Calculated properties

MgAlGaHfO6 (R3, #146); DD-r²SCANH; calculated band gap 7.73 eV
C15 PuRh2; HSEsol; calculated band gap 0.00 eV; vs measured: band gap = 0 eV (MgCu2 type, a metal, no gap)
ordered CdS0.25Te0.75 (P3m1, #156); CAM-B3LYP; calculated band gap 3.54 eV
CBrN (P4/nmm), at 1.5 GPa; vdW-DF3-opt1; calculated band gap 4.42 eV
Cu2ZnTiS2Se2 (C2, #5); DFT-r2SCAN; calculated band gap 0.73 eV
Mg6GeO8 (Fm-3m, #225); DD-r²SCANH; calculated band gap 8.04 eV
Sr2CoAuIn4 (Amm2, #38); DFT-HSE06; calculated band gap 0.00 eV
C8H6N2O2Te4 (P-1, #2), +2% equibiaxial strain in (010), other strain components zero; HSEsol (remark: doubtful: the k-mesh, or the interpolation on it, may be too coarse); calculated band gap 0.27 eV
Li2BaSnO4 (I-42m, #121); DFT-r2SCAN; calculated band gap 3.31 eV
Co2AuSn4 (R-3m, #166), at 5 GPa; DFT (LDA); calculated band gap 0.00 eV
Sr2Mn2OSe2F2 (I4/mmm, #139), FM state; BEEF-vdW; calculated band gap 0.00 eV
potassium hexafluoroantimonate(V) (Fm-3m, #225); DFT (LDA); calculated band gap 5.79 eV
Y6Al3O2 (I4/mmm, #139); AM05; calculated band gap 0.00 eV
tetragonal TlSe (I4/mcm); DFT-HSE06; calculated band gap 0.74 eV; vs measured: band gap = 0.73 eV (tetragonal, single crystal, indirect, optical absorption)
Ta2Co3Cu (R-3m, #166); AM05; calculated band gap 0.00 eV
Ag2SnSe2Te (Cmc21), at 0.5 GPa; PBE0-1/3; calculated band gap 2.11 eV